InVI$_{2}$F (P4/mmm) by r2SCAN+U+rVV10 => electron density-of-states effective mass 0.22 m_0, effective DOS N$_{c}$ (T = 300 K) 2.6e+18 cm^-3, energy separation to the next conduction band of the same spin 1.19 eV, effective mass of a hole (m*$_{h}$) 0.39 m_0, DOS effective mass m*$_{DOS}$ (holes) 0.36 m_0, effective DOS N$_{v}$ (T = 300 K) 5.3e+18 cm^-3
TlGaUCl$_{6}$ (P$\bar{3}$1c) by r2SCAN+U => electron density-of-states effective mass 14 m_0, effective DOS N$_{c}$ (T = 300 K) 1.4e+21 cm^-3, energy separation to the next conduction band of the same spin 0.00 eV, E$_{CBM}$(opposite spin) − E$_{CBM}$ 0.91 eV, effective mass of a hole (m*$_{h}$) 1.5 m_0, DOS effective mass m*$_{DOS}$ (holes) 0.90 m_0
AgScS$_{2}$ (R3m) by r2SCAN meta-GGA => electron density-of-states effective mass 2.4 m_0, effective DOS N$_{c}$ (T = 300 K) 9.4e+19 cm^-3, energy offset of the second conduction band from the first 1.63 eV, effective mass of a hole (m*$_{h}$) 0.65 m_0, DOS effective mass m*$_{DOS}$ (holes) 1.1 m_0, effective DOS N$_{v}$ (T = 300 K) 2.8e+19 cm^-3
AgZnCo2F8 (Cmmm) by r2SCAN+U => electron density-of-states effective mass 12 m_0, effective DOS N$_{c}$ (T = 300 K) 1.1e+21 cm^-3, energy separation to the next conduction band of the same spin 3.22 eV, effective mass of a hole (m*$_{h}$) 12 m_0, DOS effective mass m*$_{DOS}$ (holes) 15 m_0, effective DOS N$_{v}$ (T = 300 K) 1.5e+21 cm^-3
C$_{13}$H$_{20}$Br$_{2}$O$_{5}$ (P1) by r2SCAN+rVV10 => electron density-of-states effective mass 6.7 m_0, effective DOS N$_{c}$ (T = 300 K) 4.3e+20 cm^-3, energy offset of the second conduction band from the first 0.49 eV, effective mass of a hole (m*$_{h}$) 15 m_0, DOS effective mass m*$_{DOS}$ (holes) 11 m_0, effective DOS N$_{v}$ (T = 300 K) 9.3e+20 cm^-3
KAg$_{3}$S$_{2}$ (Fd$\bar{3}$m) by r2SCAN meta-GGA => electron density-of-states effective mass 0.29 m_0, effective DOS N$_{c}$ (T = 300 K) 4e+18 cm^-3, energy offset of the second conduction band from the first 0.85 eV, effective mass of a hole (m*$_{h}$) 1.8 m_0, DOS effective mass m*$_{DOS}$ (holes) 3.0 m_0, effective DOS N$_{v}$ (T = 300 K) 1.3e+20 cm^-3
RbNaLiP (R3m) by r2SCAN+rVV10 => electron density-of-states effective mass 0.17 m_0, effective DOS N$_{c}$ (T = 300 K) 1.8e+18 cm^-3, energy offset of the second conduction band from the first 4.13 eV, effective mass of a hole (m*$_{h}$) 1.2 m_0, DOS effective mass m*$_{DOS}$ (holes) 3.5 m_0, effective DOS N$_{v}$ (T = 300 K) 1.6e+20 cm^-3
ScIrO$_{4}$ (P2$_{1}$/c) by r2SCAN meta-GGA => electron density-of-states effective mass 3.5 m_0, effective DOS N$_{c}$ (T = 300 K) 1.6e+20 cm^-3, energy separation to the next conduction band of the same spin 0.00 eV, effective mass of a hole (m*$_{h}$) 4.8 m_0, DOS effective mass m*$_{DOS}$ (holes) 11 m_0, effective DOS N$_{v}$ (T = 300 K) 8.9e+20 cm^-3
CaFeSi2O6 (C2/c) by r2SCAN+U => electron density-of-states effective mass 4.3 m_0, effective DOS N$_{c}$ (T = 300 K) 2.3e+20 cm^-3, energy separation to the next conduction band of the same spin 0.00 eV, effective mass of a hole (m*$_{h}$) 15 m_0, DOS effective mass m*$_{DOS}$ (holes) 11 m_0, effective DOS N$_{v}$ (T = 300 K) 8.7e+20 cm^-3
Be$_{4}$H$_{7}$Br (Pmn2$_{1}$) by r2SCAN meta-GGA => electron density-of-states effective mass 1.1 m_0, effective DOS N$_{c}$ (T = 300 K) 2.7e+19 cm^-3, energy offset of the second conduction band from the first 0.00 eV, effective mass of a hole (m*$_{h}$) 3.7 m_0, DOS effective mass m*$_{DOS}$ (holes) 9.2 m_0, effective DOS N$_{v}$ (T = 300 K) 7e+20 cm^-3
NiP$_{2}$TeO$_{8}$ (P2$_{1}$/m) by r2SCAN+U => electron density-of-states effective mass 22 m_0, effective DOS N$_{c}$ (T = 300 K) 2.6e+21 cm^-3, energy separation to the next conduction band of the same spin 0.00 eV, effective mass of a hole (m*$_{h}$) 6.8 m_0, DOS effective mass m*$_{DOS}$ (holes) 9.7 m_0, effective DOS N$_{v}$ (T = 300 K) 7.6e+20 cm^-3
MnFe$_{2}$I$_{6}$Br$_{2}$ (P$\bar{3}$) by r2SCAN+U+rVV10 => electron density-of-states effective mass 13 m_0, effective DOS N$_{c}$ (T = 300 K) 1.2e+21 cm^-3, energy separation to the next conduction band of the same spin 0.05 eV, effective mass of a hole (m*$_{h}$) 1.5 m_0, DOS effective mass m*$_{DOS}$ (holes) 2.5 m_0, effective DOS N$_{v}$ (T = 300 K) 1e+20 cm^-3
C$_{12}$H$_{14}$CuN$_{4}$O$_{4}$ (Fdd2) by r2SCAN+rVV10 => electron density-of-states effective mass 16 m_0, effective DOS N$_{c}$ (T = 300 K) 1.7e+21 cm^-3, energy separation to the next conduction band of the same spin 1.84 eV, effective mass of a hole (m*$_{h}$) 37 m_0, DOS effective mass m*$_{DOS}$ (holes) 14 m_0, effective DOS N$_{v}$ (T = 300 K) 1.3e+21 cm^-3
SiBr$_{2}$Cl$_{2}$ (silicon dibromide dichloride) (C2/c) by r2SCAN+rVV10 => electron density-of-states effective mass 0.79 m_0, effective DOS N$_{c}$ (T = 300 K) 1.8e+19 cm^-3, energy offset of the second conduction band from the first 0.54 eV, effective mass of a hole (m*$_{h}$) 4.3 m_0, DOS effective mass m*$_{DOS}$ (holes) 7.9 m_0, effective DOS N$_{v}$ (T = 300 K) 5.6e+20 cm^-3
BaCd$_{2}$S$_{3}$ (Cmc2$_{1}$) by r2SCAN+rVV10 => electron density-of-states effective mass 0.28 m_0, effective DOS N$_{c}$ (T = 300 K) 3.7e+18 cm^-3, energy offset of the second conduction band from the first 0.89 eV, effective mass of a hole (m*$_{h}$) 1.1 m_0, DOS effective mass m*$_{DOS}$ (holes) 1.3 m_0, effective DOS N$_{v}$ (T = 300 K) 3.7e+19 cm^-3
Ag$_{2}$GaAlTe$_{4}$ (I$\bar{4}$) by r2SCAN+rVV10 => electron density-of-states effective mass 0.12 m_0, effective DOS N$_{c}$ (T = 300 K) 1.1e+18 cm^-3, energy offset of the second conduction band from the first 0.93 eV, effective mass of a hole (m*$_{h}$) 0.48 m_0, DOS effective mass m*$_{DOS}$ (holes) 0.52 m_0, effective DOS N$_{v}$ (T = 300 K) 9.4e+18 cm^-3
Li2AgRhF8 (Cmmm) by r2SCAN meta-GGA => electron density-of-states effective mass 19 m_0, effective DOS N$_{c}$ (T = 300 K) 2e+21 cm^-3, energy separation to the next conduction band of the same spin 0.66 eV, effective mass of a hole (m*$_{h}$) 3.7 m_0, DOS effective mass m*$_{DOS}$ (holes) 6.1 m_0, effective DOS N$_{v}$ (T = 300 K) 3.8e+20 cm^-3
Rb3CeDy2S6 (C2/m) by r2SCAN+rVV10 => electron density-of-states effective mass 1.3 m_0, effective DOS N$_{c}$ (T = 300 K) 3.7e+19 cm^-3, energy separation to the next conduction band of the same spin 0.01 eV, DOS effective mass m*$_{DOS}$ (holes) 22 m_0, effective DOS N$_{v}$ (T = 300 K) 2.6e+21 cm^-3, VB1–VB2 splitting in the spin channel of the VBM 1.96 eV
ZnV$_{4}$(PO$_{4}$)$_{6}$ (P$\bar{1}$) by r2SCAN+U => electron density-of-states effective mass 6.6 m_0, effective DOS N$_{c}$ (T = 300 K) 4.2e+20 cm^-3, energy separation to the next conduction band of the same spin 0.02 eV, effective mass of a hole (m*$_{h}$) 42 m_0, DOS effective mass m*$_{DOS}$ (holes) 11 m_0, effective DOS N$_{v}$ (T = 300 K) 9.4e+20 cm^-3
HTB-FeF3 (Cmcm) by r2SCAN+U => electron density-of-states effective mass 33 m_0, effective DOS N$_{c}$ (T = 300 K) 4.7e+21 cm^-3, energy separation to the next conduction band of the same spin 0.00 eV, effective mass of a hole (m*$_{h}$) 6.9 m_0, DOS effective mass m*$_{DOS}$ (holes) 9.2 m_0, effective DOS N$_{v}$ (T = 300 K) 7e+20 cm^-3
EuBiV$_{2}$O$_{8}$ (I$\bar{4}$m2) by r2SCAN meta-GGA => electron density-of-states effective mass 22 m_0, effective DOS N$_{c}$ (T = 300 K) 2.5e+21 cm^-3, energy separation to the next conduction band of the same spin 2.74 eV, effective mass of a hole (m*$_{h}$) 1.8 m_0, DOS effective mass m*$_{DOS}$ (holes) 2.8 m_0, effective DOS N$_{v}$ (T = 300 K) 1.2e+20 cm^-3
CsNaSiH$_{6}$ (P312) by r2SCAN meta-GGA => electron density-of-states effective mass 0.46 m_0, effective DOS N$_{c}$ (T = 300 K) 7.9e+18 cm^-3, energy offset of the second conduction band from the first 1.55 eV, effective mass of a hole (m*$_{h}$) 2.1 m_0, DOS effective mass m*$_{DOS}$ (holes) 3.2 m_0, effective DOS N$_{v}$ (T = 300 K) 1.5e+20 cm^-3
Sn$_{4}$SiSe$_{6}$ (Cc) by r2SCAN+rVV10 => electron density-of-states effective mass 3.2 m_0, effective DOS N$_{c}$ (T = 300 K) 1.5e+20 cm^-3, energy offset of the second conduction band from the first 0.01 eV, effective mass of a hole (m*$_{h}$) 0.47 m_0, DOS effective mass m*$_{DOS}$ (holes) 1.9 m_0, effective DOS N$_{v}$ (T = 300 K) 6.7e+19 cm^-3
CsMgTiBr$_{6}$ (C2) by r2SCAN+U+rVV10 => electron density-of-states effective mass 7.9 m_0, effective DOS N$_{c}$ (T = 300 K) 5.6e+20 cm^-3, energy separation to the next conduction band of the same spin 0.05 eV, E$_{CBM}$(opposite spin) − E$_{CBM}$ 0.67 eV, effective mass of a hole (m*$_{h}$) 8.1 m_0, DOS effective mass m*$_{DOS}$ (holes) 7.2 m_0